Calculated properties

amorphous indium-zinc oxide (1:2 In:Zn), O atom (bonded to 1 In and 3 Zn; 2.90 Å from the defect) at an O vacancy with one H 2.5 Å away (charge -1; as H on metal; the missing O was bonded to 1 In and 3 Zn; the metals nearest to the vacant site are In at 1.6 Å, Zn at 1.8 Å, Zn at 1.8 Å, Zn at 2.1 Å and In at 3.4 Å) by r²SCAN (remark: such values missed their lab check; a learned potential made the glass; it may ionize in a larger cell; metals trap two of the electrons, and in HSE06 such forms are almost never as stable as charge +1) => ¹⁷O quadrupole coupling constant (C_Q) 2.93 MHz, asymmetry parameter η of the electric field gradient tensor 0.57
monoclinic HfO2(-111) bearing 2.3 terminal OH and 2.3 bridging OH per nm² (hydroxylated), reaction O-H* + ZrBr4 → O-ZrBr3* + HBr (first ligand exchange), simulation cell of area 1.31 nm² by r²SCAN+rVV10 (remark: not checked against measurements; other bonds change too) => reaction energy from separated reactants to separated products -1.22 eV, relative energy of the adsorbed product state before desorption (separated reactants = 0) -1.89 eV, energy required to desorb the gaseous product 0.66 eV
amorphous indium-gallium oxide (1:1 In:Ga), O atom (bonded to 1 In and 2 Ga; 3.11 Å from the defect) at two interstitial H from a split H2 (charge 0; as one H on metal and a hydroxyl; the metals nearest to either H are In at 1.8 Å, Ga at 2.3 Å, In at 2.7 Å, In at 2.7 Å and In at 2.8 Å) by LAK on r²SCAN geometries (remark: such values missed their lab check; a learned potential made the glass) => ¹⁷O quadrupole coupling constant (C_Q) 4.98 MHz
bare In0.5Ga0.5As(110), recoil ejection of Ga from the surface, kick 25° from the outward normal at a random open azimuth to the Ga atom, which has 3 Ga-As bonds to the surface and lies 0.84 Å below the highest atom, 1.46 nm² cell at 0 K, one trajectory after a recoil of 7.027 eV by r²SCAN molecular dynamics => mag. moment on the Ga (atomic spheres, 13.35 fs) 0.00 μB, mag. moment on the Ga (atomic spheres, 26.7 fs) 0.00 μB, mag. moment on the Ga (atomic spheres, 44.28 fs) 0.04 μB, mag. moment on the Ga (atomic spheres, 60.37 fs) 0.01 μB, mag. moment on the Ga (atomic spheres, 77.48 fs) 0.01 μB, mag. moment on the Ga (atomic spheres, 99.28 fs) 0.00 μB